Computed values

a free-standing (011) film of 8 cation layers cut from monoclinic (P21/c) ZrO2, with 1 HCl taken up on each face per 38 Å² cell by r2SCAN on r2SCAN+rVV10 geometries (remark: not checked against measurements) → surface energy (mean of both faces, relative to the crystal and free HCl at 0 K) 0.48 J/m2, energy relative to the bulk monoclinic (P21/c) phase and free HCl at 0 K 141.5 meV per cation, energy change from the bare film (per HCl taken up, negative if favorable) -2.630 eV
reaction Ru(dmbd)(CO)3* → Ru(CH3C(CH)C(CH2)CH3)(CO)3* + H* on Ru(0001) precovered with 7.5 O per nm², 1.59 nm² cell, dmbd: 2,3-dimethylbutadiene by harmonic transition-state theory on optB88-vdW//rev-vdW-DF2 (remark: the same calculation in rev-vdW-DF2 missed its lab check on clean surfaces' barriers; an adsorbed state may be short-lived; may be too fast, as any rise to the separated fragments isn't counted) → log10 of the forward rate constant in s⁻¹ (200 °C) 4.0, log10 of the forward rate constant in s⁻¹ (300 °C) 5.7, log10 of the forward rate constant in s⁻¹ (400 °C) 7.0
HfF4 (100), reaction Hf(CF3COO)* + 3 F* → Hf vacancy + HfF3(CF3COO)(g) at a top Hf atom (originally bonded to 6 F), 1.52 nm² cell by r2SCAN+rVV10 (remark: not checked against measurements) → desorption energy of the etch product 4.04 eV
amorphous In-Ga-Zn oxide (In:Ga:Zn = 4:2:3), Ga atom (bonded to 5 O at 1.79 to 2.02 Å), defect-free, quenched sample 4 by r2SCAN (remark: such values missed their lab check; a learned potential made the glass) → quadrupole coupling C_Q of ⁷¹Ga -19.6 MHz, field-gradient asymmetry η 0.64
amorphous gallium zinc oxide (5:1 Ga:Zn) with one O replaced by N, at an O site originally bonded to Ga at 1.82 Å, Ga at 1.84 Å, Ga at 1.95 Å by HISS (remark: a learned potential made the glass; not checked against measurements, and a related check on crystals missed; a single hole may be bound too weakly; one site in one model; may include the glass's own relaxation) → transition level below conduction band (0/-1) 1.54 eV, transition level above valence band (0/-1) 2.76 eV
clean Ge(111) 2×2 surface with Ge adatoms, reaction AsH3(g) → AsH2* + H* (dissociative adsorption; AsH2 goes to the Ge adatom and H to the Ge rest atom) at an adatom and the nearest rest atom (bare Ge and bare Ge), 1.66 nm² cell by r2SCAN+rVV10 → length of the new As-Ge bond in the product 2.47 Å, length of the new H-Ge bond in the product 1.54 Å
elementary step CH2OH* + * → CHOH* + H* on tetragonal MoSi2(112) with Si termination by r2SCAN+rVV10//rev-vdW-DF2 (remark: not checked against measurements; the surface itself rearranges) → reaction energy (each species adsorbed separately) 0.16 eV
isolated system of one neutral yttrium atom and one neutral indium atom, lowest electronic state found, relative to the separate atoms by scalar-relativistic ωB97M-V (remark: not checked against measurements) → interaction energy (0.3 Å apart) 11224.1 eV, interaction energy (0.35 Å apart) 7704.5 eV, interaction energy (0.4 Å apart) 5353.2 eV, interaction energy (0.45 Å apart) 3789.9 eV, interaction energy (0.5 Å apart) 2776.1 eV, interaction energy (0.6 Å apart) 1599.9 eV
isolated system of one neutral chlorine atom and one neutral chromium atom, lowest electronic state found, relative to the separate atoms by scalar-relativistic MP2 (remark: not checked against measurements) → interaction energy (0.5 Å apart) 841.7 eV, interaction energy (0.6 Å apart) 495.6 eV, interaction energy (0.7 Å apart) 298.2 eV, interaction energy (0.8 Å apart) 174.5 eV, interaction energy (0.9 Å apart) 104.1 eV, interaction energy (1 Å apart) 65.86 eV
polar orthorhombic (Pca21) Hf0.5Zr0.5O2 with La on 6.25% of the cation sites and P on 6.25% of the cation sites, stress-free, one quasi-random Hf14Zr14La2P2O64 cell by HSE06 (remark: not checked against measurements; the polar phase is strongly distorted; a more distorted form of the stress-free polar phase is lower) → computed band gap (counting any defect levels) 5.36 eV
the gas-phase dissociative ionization e⁻ + WOS2 → WS2 + O⁺ + 2 e⁻ by ωB97M-V//ωB97X-D3(BJ) (remark: not checked against measurements; a ground state's spin is unsure) → thermochemical threshold energy at 0 K 20.15 eV
clean (0001) surface of ruthenium in comparison with amorphous SiO2 bearing 4.1 OH per square nanometer, initial uptake of (2,4-dimethylpentadienyl)(ethylcyclopentadienyl)ruthenium after the inhibitor butylphosphonic acid (100 Pa; a layer with a one-molecule gap in each cell wherever it stays), precursor at 10 Pa by transition-state theory on rev-vdW-DF2//r2SCAN+rVV10 (no better than guessing on published processes) (remark: this method missed its lab check on sticking probabilities; first steps on ideal surfaces, not a film's selectivity; one patch of a glass that a learned potential made; the slab has a lower form; this approach missed its lab check on selectivity; uptake on Ru(0001) is rough; uptake on SiO2 is rough) → log10 of the uptake rate on Ru(0001) over that on SiO2 (150 °C) -29.1, log10 of the uptake rate on Ru(0001) over that on SiO2 (250 °C) -23.9
clean Si0.5Ge0.5(001)-2×1, band of the symmetric As-H stretch of AsH2 bonded to Si (one mode per cell) at the reacting site after the step AsH3(g) → AsH2* + H* (at the two atoms of one dimer (bare Si and bare Si)), 2.5 nm² cell by rev-vdW-DF2 (remark: the product may have lower forms) → harmonic wavenumber 2029 cm-1
one Co atom on a free-standing pristine PtSe2 monolayer with the octahedral 1T structure, at its deepest site by r2SCAN+rVV10 → distance from the sheet's mid-plane 1.27 Å, Bader charge of Co 0.68 e, Hirshfeld moment of Co 2.01 μB, net spin moment 3 μB, shortest Co-Se distance 2.27 Å, shortest Co-Pt distance 2.46 Å
a-InGaZnO4 obtained at a quenching rate of 3 K ps⁻¹, Ga atom (bonded to 5 O; 3.11 Å from the defect) at an O vacancy (charge +2; the missing O was bonded to 3 In and 1 Zn; nearest metals In at 2.2 Å, In at 2.3 Å, In at 2.6 Å, Zn at 2.7 Å and Ga at 3.1 Å) by LAK on r2SCAN geometries (remark: such values missed their lab check; a learned potential made the glass) → quadrupole coupling C_Q of ⁷¹Ga 20.3 MHz
Si(100)-(2×1):H with one H per dimer atom, (1,3-cyclohexadiene)(p-cymene)ruthenium adsorbed, 1.18 nm² cell, gas at 10 Pa by transition-state theory on r2SCAN+rVV10 (remark: not checked against measurements; crowded by its periodic images) → log10 of the equilibrium fractional coverage by the intact molecule, ignoring reactions (250 °C) -7.9